Simulation summary

Task: estimate the r²SCAN + Boltzmann transport with a constant mean free path result for Pt5SnP (P4/mmm, tetragonal) (structure optimized with r2SCAN) (remark: not checked against measurements; the lattice has imaginary phonons at 295 K in one or more functionals).
Answer: transverse orbital magnetoresistance Δρ/ρ (averaged over three axes, with field times mean free path at 100 T nm) 0.70 %, transverse orbital magnetoresistance Δρ/ρ (averaged over three axes, with field times mean free path at 1000 T nm) 28 %, longitudinal orbital magnetoresistance Δρ/ρ (averaged over three axes, with field times mean free path at 100 T nm) 0.34 % and longitudinal orbital magnetoresistance Δρ/ρ (averaged over three axes, with field times mean free path at 1000 T nm) 13 %

Task: estimate the HSE06 + Boltzmann transport with a constant mean free path result for D019 MoRh3 (P63/mmc, hexagonal) (structure optimized with r2SCAN) (remark: not checked against measurements).
Answer: transverse orbital magnetoresistance Δρ/ρ (averaged over three axes, with field times mean free path at 100 T nm) 1.2 %, transverse orbital magnetoresistance Δρ/ρ (averaged over three axes, with field times mean free path at 1000 T nm) 37 %, longitudinal orbital magnetoresistance Δρ/ρ (averaged over three axes, with field times mean free path at 100 T nm) 0.37 % and longitudinal orbital magnetoresistance Δρ/ρ (averaged over three axes, with field times mean free path at 1000 T nm) 7.0 %